First-principles data

crystal	space group	theory	remark	result	lab value
Zr$_5$PtSb$_3$	No. 193	r²SCAN	-	interband ε2 (3 eV) 13; interband ε2 (5 eV) 14	-
ZrF$_4$	No. 68	r²SCAN+rVV10	-	hole density of states mass 16 m_e; effective density of valence states at 300 K 1.6e+21 per cm³; distance to the next valence band 0.00 eV	-
TiCu$_2$P	No. 141	r²SCAN	-	states at the Fermi level 0.50 per eV per atom	-
HfZrTiNi$_3$PdAs$_4$	No. 6	r²SCAN	-	mean Bader basin volume (Hf) 13.6 Å³; mean Bader basin volume (Zr) 13.5 Å³; mean Bader basin volume (Ti) 10.4 Å³; mean Bader basin volume (Ni) 13.1 Å³; mean Bader basin volume (Pd) 16.9 Å³; mean Bader basin volume (As) 20.3 Å³	-
SrY2Ag3	P4/mmm	r²SCAN	metallic, and in good metals electrons carry most of the heat	bulk over shear modulus 2.47; longitudinal sound speed 3.62 km/s; transverse sound speed 1.86 km/s; mean sound speed 2.08 km/s; Debye temperature 210 K; minimum lattice thermal conductivity 0.47 W/(m K)	-
CoPt3	P4/mmm	r²SCAN	-	magnetisation 0.62 T; spin polarisation at Fermi level -44 %	CoPt3 (Pm-3m): saturation magnetisation 0.377 T
Sr2MnZrS5	Cmc21	r²SCAN	-	shear modulus 26.1 GPa; Young's modulus 65.4 GPa; Poisson ratio 0.25; density 3.81 g/cm³; hydrostatic bulk modulus 42.2 GPa; universal anisotropy index 0.74	-
Zr$_2$Fe$_3$Sn	No. 194	r²SCAN	-	site moments (Zr) -0.72 μB; site moments (Fe) 2.49 μB	-